[HSE06] β-gallia, defect pair of calcium on the gallium site and the gallium vacancy, first Ga site 4-coordinate by O, mean 1.84 Å, second Ga site 6-coordinate by O, mean 2.00 Å, spin-only moments 0 μB (charge -2) and 1 μB (charge -3), charge -2 in a higher-lying local minimum (remark: one charge is never the lowest (negative U); may be a broken-symmetry spin state; the pair isn't bound at some charges; an unsure charge correction; such values missed their lab check): Franck–Condon energy E_FC in final charge state -2, from the ground-state geometry of initial charge state -3 = 1.07 eV, S (q = -2, from the q = -3 geometry) = 26, effective vibrational quantum ħΩ at charge -2 along the generalized coordinate Q between charge states -2 and -3 = 35 meV, Franck–Condon energy E_FC in final charge state -3, from the ground-state geometry of initial charge state -2 = 1.35 eV, S (q = -3, from the q = -2 geometry) = 30, effective vibrational quantum ħΩ at charge -3 along the generalized coordinate Q between charge states -2 and -3 = 40 meV